Within rMS-RPBEl, CdAu2Al (P4/mmm, no. 123) is found to have an energy of formation of -0.3 eV/atom.

InAl4Sb4P (Cm) was studied in DFT (PBEsol) (remark: without LO-TO splitting), where its top optical phonon equals 392 cm-1.

WIrRh2 (Cmcm) was studied in r2SCAN meta-GGA, where its mean distance from Rh to its 12 nearest neighbours equals 2.716 Å.

TaTiSi2C4 (P3m1) was studied in HSEsol, where its elastic constant C33 equals 390.4 GPa, its elastic constant C44 equals 49.68 GPa, its Poisson's ratio (Hill average) equals 0.318, its longitudinal speed of sound in a polycrystal equals 7.535 km/s, its transverse speed of sound in a polycrystal equals 3.889 km/s and its elastic Debye temperature equals 569.8 K.

Within WC, CaCl4 (P-1, no. 2) (fixed SrCl4 cell) is found to have a calculated smallest direct gap of 2.668 eV.

TaCo2Ga (Fm-3m, no. 225) was studied in HSE06 hybrid DFT, where its calculated band gap equals 0.0 eV.

Ti2Ag (I4/mmm, no. 139) (under uniaxial strain of -1% in the [001] direction) was studied in r2SCAN meta-GGA, where its volume equals 17 Å³/atom.

PdNiGeSi (Pmc21, no. 26) was studied in HISS, where its density of states within about 0.2 eV of the Fermi level equals 0.184 states/eV per atom.

Within r2SCAN meta-GGA, Fr5CuO2Te (P4/mmm, no. 123) (under biaxial strain of -1% in the (110) plane) is found to have an energy relative to the unstrained cell of 0.772 meV/atom and a mean in-plane stress, positive in tension of -0.327 GPa.

Within rMGGAC, GeSi5 (Imm2, no. 44) is found to have a calculated smallest direct gap of 1.566 eV.

Rb2Li2GeO4 (C2/m, no. 12) was studied in r2SCAN meta-GGA, where its calculated smallest direct gap equals 3.638 eV.

TeS (P63/mmc, no. 194) was studied in DFT-LDA (remark: doubtful: it includes the strain energy of another functional's geometry), where its energy relative to the P1 structure equals 203.6 meV/atom.

Within r2SCAN meta-GGA, Cs2HgSnS4 (C2, no. 5) is found to have a mean electron mass of 0.43 m_e.

Within HSE06 hybrid DFT, MoTi (Pm-3m, no. 221) is found to have a volume of 16 Å³/atom.

Within BLYP, ScIr3B2 (P6/mmm, no. 191) is found to have a density of states within about 0.2 eV of the Fermi level of 0.326 states/eV per atom.

Within TASK, Sc2S2Se (Immm) (remark: doubtful) is found to have a hole mass (harmonic mean over directions) of 0.387 m_e.

Within r2SCAN+SOC, Ti4C3 (C2/m, no. 12) is found to have a volume of 12 Å³/atom.

Within GW (G0W0 from HSE06), B2AsSb (R3m, no. 160) is found to have a calculated smallest direct gap of 2.096 eV.

La2PdCuGe2 (P-6m2, no. 187) was studied in MACE-MPA-0 (machine-learned potential), where its lowest optical phonon at the zone centre (negative if imaginary) equals 43.31 cm⁻¹.

Within optPBE-vdW, GaGeBi (R-3m, no. 166) is found to have a density of states within about 0.2 eV of the Fermi level of 0.192 states/eV per atom.

Within DFT (PBEsol), Zr2ZnAgIn2 (P-6m2) is found to have a volume of 19 Å³/atom.

Within DFT (PBEsol), Mo2GeN (P63/mmc) (remark: doubtful: it relaxed to a cell whose proportions differ from the given one's by over 8%) is found to have an energy of formation of -0.2 eV/atom.

Within HSE06 hybrid DFT, TaVIr10 (C2/m, no. 12) is found to have a density of states within about 0.4 eV of the Fermi level of 0.482 states/eV per atom and an energy of mixing from VIr5 and TaIr5 in the Cmmm structure of 8.773 meV/atom.

Within DFT (PBEsol), Co3Si (Pm-3m, no. 221) (under biaxial strain of -0.75% in the (111) plane) is found to have a lowest optical phonon at the zone centre (negative if imaginary) of 199.9 cm⁻¹.